DFT results

| compound | case | functional | result |
|---|---|---|---|
| intermediate in the aqueous cleavage of the Si-C bond of Si(OSiH3)2(OH)-CH3 (a cluster model of a low-k organosilicate) by HF2⁻ | 3 further explicit waters, etchant at 1 mol/L, associative path; at this point: adduct | B3LYP-D4/C-PCM | internuclear distance of the scissile Si–C bond to the leaving group 1.859 Å; internuclear separation R(Si–F) of the new bond 1.718 Å; angle θ between the newly formed bond and the bond to the leaving group (LG) 97 degrees |
| fourth transition state in the aqueous cleavage of the Si-C bond of SiF3-CH3 (a cluster model of a low-k organosilicate) by acid hydrolysis with H3O⁺ | 3 further explicit waters, etchant at 1 mol/L, associative path; at this point: Si-O forms, Si-C breaks and 3 H transfers | B3LYP-D4/C-PCM | internuclear distance of the scissile Si–C bond to the leaving group 2.021 Å; imaginary-mode frequency νi (magnitude) 1158 1/cm; r(Si–O, forming) 3.126 Å; angle between the forming bond and the leaving-group bond 56 degrees |
| second transition state in the aqueous cleavage of the Si-C bond of Si(OH)3-C(SiH3)3 (a cluster model of SiC or SiCO) by OH⁻ | 3 further explicit waters, etchant at 1 mol/L, associative path; at this point: Si-C breaks and H transfer | B3LYP-D4/C-PCM | internuclear distance of the scissile Si–C bond to the leaving group 2.548 Å; imaginary-mode frequency νi (magnitude) 164 1/cm |
| second transition state in the aqueous cleavage of the Si-C bond of Si(OH)3-CH2SiH3 (a cluster model of SiC or SiCO) by HF | no further explicit waters, etchant at 1 mol/L, associative path; at this point: Si-C breaks and H transfer | B3LYP-D4/C-PCM | internuclear distance of the scissile Si–C bond to the leaving group 2.173 Å; imaginary-mode frequency νi (magnitude) 1473 1/cm |
| gaseous Si(iBu)F2 | name: difluoro(isobutyl)silicon | ωB97X-D3(BJ) | distance between the central Si atom and a coordinating C atom 1.877 Å; distance between the central Si atom and a coordinating F atom 1.607 Å; smallest C–Si–F valence angle 107 degrees; largest C–Si–F bond angle 109 degrees; F–Si–F interatomic angle 105 degrees |
| second transition state in the aqueous oxidation of the Si-C bond of Si(OSiH3)3-CH3 (a cluster model of a low-k organosilicate) by H2SO5 | 3 further explicit waters, etchant at 1 mol/L, its parts already together, multistep oxidation; at this point: C-O forms, Si-C breaks, O-O breaks and H transfer | B3LYP-D4/C-PCM | internuclear distance of the scissile Si–C bond to the leaving group 1.979 Å; imaginary-mode frequency νi (magnitude) 550 1/cm |
| second transition state in the aqueous cleavage of the Si-C bond of SiF3-CH3 (a cluster model of a low-k organosilicate) by water (helped by NH3) | 3 further explicit waters, etchant at 1 mol/L, associative path; at this point: Si-O forms, Si-C breaks and H transfer | B3LYP-D4/C-PCM | internuclear distance of the scissile Si–C bond to the leaving group 2.178 Å; imaginary-mode frequency νi (magnitude) 1475 1/cm; r(Si–O, forming) 1.888 Å; angle between the forming bond and the leaving-group bond 78 degrees |
| second transition state in the aqueous cleavage of the Si-C bond of Si(OH)3-CH2SiH3 (a cluster model of SiC or SiCO) by F⁻ | 1 further explicit water, etchant at 1 mol/L, associative path; at this point: Si-C breaks and H transfer | B3LYP-D4/C-PCM | internuclear distance of the scissile Si–C bond to the leaving group 2.833 Å; imaginary-mode frequency νi (magnitude) 293 1/cm |
| vapor-phase conversion of SiH2Cl2 and Zn(C2H5)2 into SiHCl2CH2CH3 and ZnH(C2H5) by exchange of ligands | - | ωB97X-D3(BJ) | newly formed Si–C bond distance in product 1 1.85 Å; MBO of the newly formed Si–C bond in product 1 1.10; q_Si (Hirshfeld, product 1) 0.36 e; length of the newly formed Zn–H bond in the second product 1.54 Å; Mayer bond order of the new Zn-H bond in the second product 0.94; q(Zn) (Hirshfeld, second product) 0.41 e |
| intermediate in the aqueous oxidation of the Si-C bond of Si(OH)3-CH3 (a cluster model of a low-k organosilicate) by H2SO5 | 3 further explicit waters, etchant at 1 mol/L, its parts already together, multistep oxidation; at this point: adduct | B3LYP-D4/C-PCM | internuclear distance of the scissile Si–C bond to the leaving group 1.863 Å |
| transition state for gas-phase ligand exchange between Ga(CH3)3 and SiCl4 to give Ga(CH3)2Cl and SiCl3CH3 | singlet reaction channel | ωB97X-D3(BJ) | length of the developing silicon–carbon bond 2.33 Å; forming-bond Si-C Mayer BO 0.56 |
| ligand-transfer intermediate in the gas-phase reaction Rh(CH2CHCH2)(CO)2 + SiH2Cl2 → RhCl(CO)2 + SiH2ClCH2CHCH2 | S = 0, has the new Rh–Cl bond and the Rh–C bond to be cleaved, lacks the other reacting bonds | ωB97X-D3(BJ) | silicon–carbon distance for the bond that the reaction forms 3.15 Å; Si-C Mayer bond order (bond formed by the reaction) 0.08 |
| aqueous Si(OH)2-CH2 in the ring Si(OH)2CH2(SiH2CH2)2 | before any attack on the bond shown by the dash | B3LYP-D4/C-PCM | internuclear distance of the scissile Si–C bond to the leaving group 1.851 Å |
| transition state in the aqueous cleavage of the Si-C bond of Si(CH2SiH3)(OH)2-CH2SiH3 (a cluster model of SiC or SiCO) by water | 3 further explicit waters, in pure water, direct path with no adduct; at this point: Si-O forms, Si-C breaks and 4 H transfers | B3LYP-D4/C-PCM | internuclear distance of the scissile Si–C bond to the leaving group 2.778 Å; imaginary-mode frequency νi (magnitude) 252 1/cm; r(Si–O, forming) 1.704 Å; angle between the forming bond and the leaving-group bond 169 degrees |
| the transition state of the gas-phase ligand exchange Rh(CH2CHCH2)(CO)2 + Si2H6 → RhH(CO)2 + CH2CHCH2SiH2SiH3 | singlet path, step 1 of 2 | ωB97X-D3(BJ) | silicon–carbon distance for the bond that the reaction forms 3.45 Å; Si-C Mayer bond order (bond formed by the reaction) 0.03 |
| vapor-phase conversion of Si(CH3)4 and BH3 into SiH(CH3)3 and BH2CH3 by exchange of ligands | - | ωB97X-D3(BJ) | r(Si–C) of the reacting bond in the first reactant 1.88 Å; Mayer bond order in reactant 1 of the Si–C bond involved in the reaction 1.12; Hirshfeld atomic charge on silicon in reactant 1 0.39 e; r(B-H) for the reacting bond of reactant 2 1.20 Å; B–H Mayer bond order in the second reactant (reacting bond) 0.98; Hirshfeld atomic charge q(B) in the second reactant 0.18 e |
| gaseous SiMe(OH)2 | name: dihydroxo(methyl)silicon | ωB97X-D3(BJ) | Si–C distance 1.871 Å; min. Si-O distance (centre to ligand) 1.651 Å; longest centre–ligand distance r_max(Si–O) 1.662 Å; smallest C–Si–O valence angle 105 degrees; largest C–Si–O bond angle 112 degrees; O–Si–O interatomic angle 107 degrees |
| the first transition state in the aqueous cleavage of the Si-C bond of Si(OH)3-C(SiH3)3 (a cluster model of SiC or SiCO) by acid hydrolysis with H3O⁺ | 3 further explicit waters, etchant at 1 mol/L, associative path; at this point: Si-O forms | B3LYP-D4/C-PCM | internuclear distance of the scissile Si–C bond to the leaving group 1.878 Å; imaginary-mode frequency νi (magnitude) 67 1/cm; r(Si–O, forming) 2.268 Å; angle between the forming bond and the leaving-group bond 85 degrees |
| first transition state in the aqueous cleavage of the Si-C bond of Si(OH)F2-CH2SiH3 (a cluster model of SiC or SiCO) by acid hydrolysis with H3O⁺ | 3 further explicit waters, etchant at 1 mol/L, associative path; at this point: Si-O forms | B3LYP-D4/C-PCM | internuclear distance of the scissile Si–C bond to the leaving group 1.838 Å; imaginary-mode frequency νi (magnitude) 126 1/cm; r(Si–O, forming) 2.314 Å; angle between the forming bond and the leaving-group bond 85 degrees |
| second transition state in the aqueous cleavage of the Si-C bond of Si(CH3)2(OH)-CH3 (a cluster model of a low-k organosilicate) by HF | 3 further explicit waters, etchant at 1 mol/L, dissociative path; at this point: Si-F forms | B3LYP-D4/C-PCM | internuclear distance of the scissile Si–C bond to the leaving group 3.281 Å; imaginary-mode frequency νi (magnitude) 77 1/cm; r(Si–F, forming) 3.188 Å; angle between the forming bond and the leaving-group bond 64 degrees |
| transition state of the gas-phase reaction RuCp2 + Si(OH)3(Si(OH)3) → Ru(Si(OH)3)Cp + Si(OH)3(cyclo[CHCHCHCHCH]) | singlet path, step 2 of 2; second reactant: a molecular model of an oxygen vacancy, which is an Si-Si bond; surface modeled: silica | ωB97X-D3(BJ) | silicon–carbon distance for the bond that the reaction forms 1.99 Å; Si-C Mayer bond order (bond formed by the reaction) 0.76 |
| SiH(CH3)3 + HCOOH → SiH(CH3)2(OCHO) + CH4 TS (protolysis, gas phase) | singlet reaction channel | ωB97X-D3(BJ) | r(Si–C) for the bond being broken 2.12 Å; MBO of the breaking Si–C bond 0.67; r(H–O) for the bond being broken 1.32 Å; MBO of the breaking H–O bond 0.39; length of the developing silicon–oxygen bond 2.10 Å; forming-bond Si-O Mayer BO 0.49 |
| gaseous SiMeCl3 | - | PBE0-D3(BJ) | interatomic distance between the central silicon atom and the carbon atom of the ligand 1.840 Å; interatomic distance between the central silicon atom and the chlorine atom of the ligand 2.040 Å; IAO charge on the central Si 1.17 e; Bader charge of the central Si atom 2.91 e |
| transition state for gas-phase ligand exchange between SiH(CH3)3 and Zn(C2H5)2 to give SiH(CH2CH3)(CH3)2 and Zn(C2H5)(CH3) | singlet reaction channel | ωB97X-D3(BJ) | r(Si–C) for the bond being broken 2.15 Å; MBO of the breaking Si–C bond 0.64; r(Zn–C) for the bond being broken 2.12 Å; MBO of the breaking Zn–C bond 0.53; length of the developing silicon–carbon bond 2.20 Å; forming-bond Si-C Mayer BO 0.56 |